Calculated properties

compound; case; method; remark; result
bare Cu(111) slab; "reaction [C2H5O]* + Hf(MeCp)2Me(OMe) → Me* + [C2H5O]Hf(MeCp)2(OMe) (Hf(MeCp)2Me(OMe) = methoxo(methyl)bis(methylcyclopentadienyl)hafnium) at a full inhibitor layer of ethanol (bound by EtOH → C2H5O* + ½ H2; 4.7 per nm²), less one molecule per cell,, A = 1.48 nm² per cell"; rev-vdW-DF2//r2SCAN+rVV10; "not checked against measurements; a higher saddle may lie on the way; an unconfirmed saddle"; "energy of the transition state with respect to the separated reactants 0.41 eV; activation barrier from the adsorbed state 1.19 eV"
the aqueous oxidation of the Si-Si bond of Si(OH)3-SiH3 (a cluster model of silicon) by Cl2; 3 further explicit waters, etchant at 1 mol/L, one-step oxidation; PBE0-D3(BJ)/SMD//B3LYP-D4; "this method missed its lab check; the change with temperature is unreliable"; log10 of the per-bond transition state theory rate in s⁻¹ at 80 °C in 1 M etchant 2.4
Si–N bond cleavage in Si(CH3)3-NHSiH3 (a cluster model of SiCN) by F⁻ in aqueous solution; explicit solvation by 3 extra waters, 1 molar etchant, direct channel, not via an adduct; ωB97M-V/SMD//B3LYP-D4; "this method missed its lab check; ωB97M-V's Si-N barriers are far below those from measured etch rates"; "ΔG‡ at 25 °C (maximum rise in G from the reactants or any prior minimum) 105.3 kJ mol⁻¹; log10 of the per-bond transition state theory rate in s⁻¹ at 25 °C in 1 M etchant -5.7; log10 of the bimolecular Eyring rate constant per bond (L mol⁻¹ s⁻¹, 25 °C, dilute limit) -5.7"
the reaction N2* → 2 N* on Ni/Si-terminated NiSi(111); -; optB88-vdW//rev-vdW-DF2; the same calculation in rev-vdW-DF2 missed its lab check; "Ea from the adsorbed reactant 1.00 eV; apparent activation energy relative to the gas-phase reactant 0.76 eV"